Computed values

stishovite (SiO2) in P42/mnm, (110) surface, 11.8 Å film | HSE06@PBE | ionisation energy 9.30 eV [expt.: SiO2 (amorphous): ionisation energy = 9.4 eV]
monoclinic Be6TeSe5 in Cm, no. 8 | GFN1-xTB (tight binding) | transverse sound velocity v_t of the polycrystalline aggregate 3.847 km s⁻¹ | θ_D^el 484.1 K
trigonal LuCuNI (11-20) surface in P3m1, no. 156, 3.7 Å thick layer | GGA-PBEsol | average nearest-neighbour interatomic distance 2.029 Å | film thickness (nucleus to nucleus) 3.289 Å | minimum distance between any two atoms 1.807 Å
monoclinic YLuCl6 in C2, no. 5 | PBE+D3(BJ) | volume per atom 29.5 A^3/atom
monoclinic WCrB8 in C2/m, no. 12 | GGA-PBE | cell length a 7.474 Å | b-axis length 2.926 Å | cell length c 7.444 Å | β angle of the conventional unit cell 98.37 degrees
monoclinic TiIrBr6 in C2/c, no. 15 | HSE06 | magnetic moment 0.12 μB/atom
trigonal silicon carbide in P3m1, no. 156 | HSE06 | theoretical direct gap E_g,dir 3.223 eV [expt.: SiC (cubic, F-43m): smallest direct gap = 6.0 eV (300 K)]
tetragonal In3Ga2As5 (100) surface in I-4m2, no. 119, 8.5 Å thick layer | LDA (remark: doubtful: it includes the strain energy of another functional's geometry) | specific surface energy 0.66 J m⁻²